{"compound": "hydrogen in-diffusion at W(100)", "system": "from the most stable adsorbed state of H to its most stable absorbed state at depth ≤ 2.15 Å, at 1.2 atoms/nm²", "method": "BEEF-vdW on rescaled rev-vdW-DF2 geometries", "remark": "the same calculation in rev-vdW-DF2 missed its lab check", "overall energy barrier without zero-point correction [eV]": 1.72}
{"compound": "InP", "space_group": "F-43m", "system": "Te_P at the In core of the 30° Shockley partial dislocation, Burgers vector 1/6⟨112⟩, line along ⟨110⟩, glide plane (111), core structure: glide set, with its core atoms paired along the line, one defect per 16.7 Å of line", "method": "HSE06 on r²SCAN geometries", "remark": "the same calculation in r2SCAN missed its lab check in Si; includes the potential of a charged line, which depends on the cell", "defect–dislocation interaction energy at defect charge q = +1, with attraction counted as positive [eV]": 0.38}